Formula  Symmetry  System  Theory  Remark  Result
AlNiCoSi2  Cm  -  DFT-r2SCAN  -  atomic volume 12.3 Å³/atom
Zn2CdMgSe2S2  Cm  -  PET-OMat-S+D3(BJ) (machine-learned potential)  without LO-TO splitting  highest phonon wavenumber at q = 0 (without LO–TO splitting) 357 1/cm
MgAg2Cl2Br2  Cmmm  -  DFT-r2SCAN  -  bulk modulus 33 GPa
BiSnAu  I4mm  at the lattice parameters of AgSnBi  r2SCAN+rVV10  doubtful: the k-mesh, or the interpolation on it, may be too coarse  average Au-site bond length (12 nearest neighbors) 3.143 Å
Ga3Ag7  C2/m  -  DFT-r2SCAN  -  atomic volume 16.9 Å³/atom
Sr4SeTe3  Cmmm  -  DFT-HSE06  -  atomic volume 35.8 Å³/atom
chalcopyrite-type SnZnP2  -  (110) in-plane biaxial strain of +3%, no out-of-plane cell relaxation  DFT-PBEsol  -  energy relative to the unstrained structure 20.24 meV per atom; average in-plane stress (tensile positive) 4.665 GPa
Pt2AuTe6  P-31m  -  HISS+SOC  -  density of states within about 0.2 eV of the Fermi energy 0.352 states/eV per atom
MgCu2Sr2O2Se2  I4/mmm  external pressure of 16 GPa  DFT-r2SCAN  -  harmonic mean of the directional hole effective masses 0.574 m_e
Al2InBN4  P2/m  -  SCAN  -  calculated Eg^dir 1.903 eV
AlScAg2O4  P2/m  -  optB86b-vdW  -  atomic volume 12.4 Å³/atom
Zr3LiC2  P63/mmc  -  DFT-PBEsol  -  density of states within about 0.4 eV of the Fermi energy 0.578 states/eV per atom
Pd7Fe2  Fmmm  collinear AFM, moments changing sign from one (110) plane to the next  DFT-PBEsol  -  density of states within about 0.4 eV of the Fermi energy 1.023 states/eV per atom; largest on-site spin moment 3.216 μ_B; energy difference E − E(FM start) 72.63 meV per Fe atom
Tl2AsBi  I-42d  -  DFT-PBEsol  -  atomic volume 34.6 Å³/atom
AlTiB4  P6/mmm  under biaxial strain of +3% in the (11-20) plane  DFT-r2SCAN  -  strain perpendicular to the (11-20) plane -0.487 %
Y2PdMn3Ga4  P-4m2  -  DFT-PBEsol  -  density of states within about 0.2 eV of the Fermi energy 0.755 states/eV per atom; spin polarization ratio near the Fermi energy -24.15 %; GH 32.07 GPa; VRH Young's modulus 86.53 GPa; single-crystal elastic constant C11 115.6 GPa; single-crystal elastic constant C12 74.65 GPa
Zr2Hf2C3O  R-3m  external pressure of 15 GPa  DFT-HSE06  -  atomic volume 11.8 Å³/atom
Mg3BeSeTe3  Amm2  -  MACE-MPA-0+D3(BJ) (machine-learned potential)  -  bulk modulus 54 GPa
ZnPdRuSr2  Imm2  -  DFT-PBEsol  -  atomic volume 22.4 Å³/atom
ZrTe3Se  Ama2  -  DFT-HSE06  -  density of states within about 0.2 eV of the Fermi energy 0.111 states/eV per atom; GH 25.62 GPa; VRH Young's modulus 60.63 GPa; Hill-averaged Poisson ratio 0.183; polycrystalline longitudinal sound velocity 3.293 km s⁻¹; polycrystalline transverse sound velocity 2.050 km s⁻¹
Ag2BeGeSe4  Aem2  -  DFT-HSE06  -  calculated electronic band gap 0.00 eV
FeCuSr2O3Se  P4/nmm  -  DFT-r2SCAN  -  magnetization M 0.61 μB per atom
β-GaAgO2  -  under biaxial strain of +1% in the (100) plane  rSCAN  -  photon energy at which the absorption coefficient reaches 10 μm⁻¹ 3.219 eV; R at 589 nm 13.27 %; n at 589 nm 2.109; imaginary part of the refractive index at 589 nm 0.246; n at 193 nm 1.929; imaginary part of the refractive index at 193 nm 0.720
Rn  P63/mmc  -  r2SCAN+D3(BJ)  -  atomic volume 66.2 Å³/atom
C10H16N4O4  P21/c  -  rev-vdW-DF2  -  calculated Eg^dir 3.090 eV
NbAlSr2O6  Fm-3m  under biaxial strain of +1.5% in the (001) plane  LAK  -  electron effective mass 1.00 m_e
PbTa2O6  P4/mmm  -  DFT-PBEsol  -  calculated Eg^dir 2.685 eV
Nb2Al2C3  C2/m  -  DFT-r2SCAN  -  average Al-site bond length (5 nearest neighbors) 2.149 Å
GaIn2Mg3Ba3  P-62m  under biaxial strain of +1% in the (11-20) plane  HSE03  -  atomic volume 33.3 Å³/atom
AlTi3Te6  R-3  -  r2SCAN+rVV10  -  calculated electronic band gap 0.00 eV
Sr4AsBr5  C2/m  -  DFT-r2SCAN  -  average As-site bond length (6 nearest neighbors) 3.082 Å
HfReSe3Te  P3m1  -  r2SCAN+rVV10  -  magnetization M 0.29 μB per atom